Calculated properties

Within r2SCAN meta-GGA, B4 O12 Sc3 Y1 [P-1] is found to have a mean atomic volume of 10.5 Å³ per atom.

Within r2SCAN meta-GGA, Mg2 Sc4 Zr1 [Cmmm] is found to have an unscreened Drude plasma frequency ħω_p of 2.45 eV, a smallest principal value of unscreened ħω_p of 1.33 eV, a first (lowest) plasmon energy of 13.17 eV, a plasmonic quality factor −ε1/ε2 at 633 nm of 0.69, an αs (opaque sample) of 36 % and a visible light transmission (VLT) through a 10 nm film of 30 %.

The 121Sb Mössbauer spectrum of Rb2Pb2BiSb [P3m1] was studied in r2SCAN+rVV10, where its δIS (Sb, rel. to InSb) equals -0.47 mm/s, its e²qQ for Sb equals 6.63 mm/s, its EFG Vzz (Sb) equals -15.1 ×10²¹ V/m² and its asymmetry parameter of the electric field gradient at Sb equals 0.00.

Within r2SCAN+rVV10, K4 Np1 Se8 Y3 [R-3m] is found to have an energy offset ΔE to the next same-spin valence band of 0.00 eV.